Simulation summary

We ran LAK on r2SCAN geometries on an O atom (bonded to 1 In and 3 Zn; to 2 In and 2 Zn without the defect; 2.81 Å from the defect) at an O vacancy (charge 0; the missing O was bonded to 3 In and 1 Ga; nearest metals In at 2.2 Å, Ga at 2.2 Å, In at 2.4 Å, In at 2.8 Å and In at 3.0 Å) in low-density a-InGaZnO4 (ρ = 5.53 g/cm³) (remark: such values missed their lab check; a learned potential made the glass) and found that its ¹⁷O quadrupole coupling constant (C_Q) is 3.15 MHz.